Simulation summary

We ran r²SCAN on a MoS$_2$ monolayer channel with a ZrO$_{1.71}$N$_{0.19}$ dielectric (remark: a learned potential made the glass; this method failed its lab check) and found that its density of the insulating layer is 5.186 g/cm³ and its ε$_∞$ of the gate dielectric is 4.748.
When largely disordered BeIr on a HfO$_2$ substrate, with 4.5 interfacial O atoms per nm² is calculated with r2SCAN with HSE06 band edges (remark: a learned potential made the glass; doubtful), the Φ$_{Bp}$ is 3.332 eV.
We ran r2SCAN+rVV10 with HSE06 band edges on orthorhombic NiSi(001) on an orthorhombic K$_2$PtS$_2$(011) substrate (remark: this method failed a lab check: a barrier's change between two metals on one substrate) and found that its Φ$_{Bn}$ is 0.68 eV and its Φ$_{Bp}$ is 1.72 eV.
When V$_3$Sc on an Al$_2$O$_3$ substrate is calculated with r²SCAN (remark: a learned potential made the glass), the workfunction of the detached gate metal is 3.109 eV and the work per unit area to separate the interface without relaxation is 3.672 J m-2.
We ran r2SCAN+rVV10 on Pt(111)/CaO(001) (rock salt type) and found that its interfacial separation is 2.52 Å.
We ran r2SCAN+rVV10 with HSE06 band edges on rhombohedral Ti$_5$Al$_2$C$_3$(0001) on a cubic SiGe(110) substrate (remark: this method failed a lab check: a barrier's change between two metals on one substrate) and found that its Φ$_{Bn}$ is 0.63 eV and its Φ$_{Bp}$ is 0.38 eV.
When hexagonal Ru(0001)/tetragonal FePt(101) is calculated with r2SCAN+rVV10, the interface separation energy is 4.90 J m-2, the minimum atom–atom distance between film and substrate is 2.65 Å and the CPD is 0.34 eV.
When monolayer TiS3 on HfN(100) is calculated with r2SCAN+rVV10 with HSE06 band edges (remark: the sheet didn't stay whole; this method failed a lab check: a barrier's change between two contacts, against spectra), the Φ$_{Bn}$ is 0.098 eV and the Φ$_{Bp}$ is 1.018 eV.
We ran r2SCAN+rVV10 on orthorhombic AlGaN$_2$(100) [wurtzite (11-20)]/tetragonal Si$_3$Ge(112) [diamond structure (110)] and found that its interface separation energy is 2.36 J m-2, its minimum atom–atom distance between film and substrate is 1.78 Å and its interfacial dipole energy is -0.56 eV.
We ran r²SCAN on As in place of Si at the interface of Ti5Si3(0001) on Si(111) (1.95×10¹⁴ per cm²) (remark: another sort of site lies lower; an idealized interface; this method failed its lab check) and found that its change in n-type Schottky barrier height (doped − undoped) is -0.02 eV.
We ran r2SCAN+rVV10 on Ni(111)/MoN-terminated MoN(11$\bar{2}$0) (δ-MoN type) and found that its work of interfacial separation per unit area is 3.61 J m-2, its adhesion work (no more than twice the surface energy of the metal) is 3.61 J m-2, its θ$_c$ is 63 ° and its interfacial separation is 1.87 Å.
When 413 MAX phase AlTi$_4$N$_3$(0001)/trigonal Ge$_2$Sb$_2$Te$_5$(0001) is calculated with r2SCAN+rVV10, the minimum atom–atom distance between film and substrate is 2.64 Å and the interfacial dipole energy is 0.69 eV.
We ran r2SCAN+rVV10 on R-3m Sr3P2O8(0001) on R-3c AlF3(0001) and found that its interface separation energy is 0.29 J m-2, its minimum atom–atom distance between film and substrate is 2.58 Å and its interfacial dipole energy is -0.35 eV.
When Zr$_3$Nb on a ZrO$_2$ substrate is calculated with r²SCAN (remark: a learned potential made the glass; this method failed a lab check: effective work function on HfO₂), the WF_eff is 3.798 eV.
When Co(0001)/KCl(001) (rock salt type) is calculated with r2SCAN+rVV10 (remark: this method failed a lab check: a work of adhesion's change between two substrates), the work of interfacial separation per unit area is 0.41 J m-2, the adhesion work (no more than twice the surface energy of the metal) is 0.41 J m-2 and the θ$_c$ is 147 °.
When NbB/6H-SiC(000$\bar{1}$) is calculated with r2SCAN with HSE06 band edges (remark: this method failed its lab check), the Φ$_{Bn}$ is 1.34 eV and the Φ$_{Bp}$ is 1.57 eV.
We ran r2SCAN+rVV10 on γ′-Cu$_3$Al(001)/tetragonal CaMoO$_4$(101) and found that its minimum atom–atom distance between film and substrate is 1.87 Å and its interfacial dipole energy is 1.76 eV.
We ran r2SCAN+rVV10 on cubic PbS(100)/trigonal Ag$_2$BaS$_2$(10$\bar{1}$1) and found that its interface separation energy is 0.66 J m-2, its minimum atom–atom distance between film and substrate is 2.70 Å and its interfacial dipole energy is 0.31 eV.
We ran HSE06 with spin–orbit coupling on the InGaP (75% In)/InAsP (68.75% P) heterojunction, (001) orientation, at the in-plane lattice constant of In$_{0.9375}$Ga$_{0.0625}$P and found that its conduction-band edge of InAs$_{0.3125}$P$_{0.6875}$ above that of In$_{0.75}$Ga$_{0.25}$P is -0.201 eV, its valence-band edge of In$_{0.75}$Ga$_{0.25}$P above that of InAs$_{0.3125}$P$_{0.6875}$ is -0.173 eV, its calculated band gap of In$_{0.75}$Ga$_{0.25}$P is 1.399 eV and its calculated band gap of InAs$_{0.3125}$P$_{0.6875}$ is 1.025 eV.
When hexagonal NbB$_2$(11$\bar{2}$0)/tetragonal BaSrTi$_2$O$_6$(110) [perovskite (100)] is calculated with r2SCAN+rVV10 (remark: this method failed a lab check: work of separation), the interface separation energy is 1.84 J m-2.
When tetragonal ZrO$_2$(101) covered by trigonal SrMg$_2$N$_2$(0001) is calculated with r2SCAN+rVV10 with HSE06 band edges, the valence-band edge of SrMg$_2$N$_2$ above that of ZrO$_2$ is 1.45 eV and the conduction-band edge of SrMg$_2$N$_2$ above that of ZrO$_2$ is -1.30 eV.
When Ta$_2$C/Si(111) is calculated with r2SCAN with HSE06 band edges (remark: this method failed its lab check), the Φ$_{Bn}$ is 0.31 eV and the Φ$_{Bp}$ is 0.81 eV.
We ran r2SCAN+rVV10 with HSE06 band edges on orthorhombic InS(100) covered by cubic SiGe(110) and found that its valence-band edge of SiGe above that of InS is 1.56 eV and its conduction-band edge of SiGe above that of InS is 0.68 eV.
We ran HSE on MoSi$_2$(110)/Si(001) interface with N substituted for Si (1.12 x 10^14 cm^-2) (remark: another sort of site lies lower; an idealized interface; the same calculation in r2SCAN failed its lab check) and found that its energy at the substitutional site in the third Si atomic layer relative to the main interface site is 0.34 eV, its relative energy of the interface interstitial (main interface site as zero) is -0.51 eV, its E(Si site, 1st atomic layer of MoSi$_2$) − E(main interface site) is 0.00 eV and its energy difference ΔE (Si site in the bulk-like region of MoSi$_2$ minus main interfacial site) is 3.85 eV.